Simulation summary

| Crystal | Symmetry | System | Theory | Remark | Isotropic ²⁹Si hyperfine parameter A$_{iso}$ [MHz] | ²⁹Si anisotropic hyperfine parameter b (with A∥ = a + 2b) [MHz] |
|---|---|---|---|---|---|---|
| diamond cubic Si | Fd-3m | Ge on Si's site next to interstitial Cr, charge +1, spin 5/2, about C2v symmetry, nucleus: Si with 4 Si at 2.35 to 2.36 Å, 4.53 Å from the atom with the most spin, mean of 4 alike | r²SCAN on HSE06 geometries | the isotropic part lacks core polarization | -2.88 | -0.19 |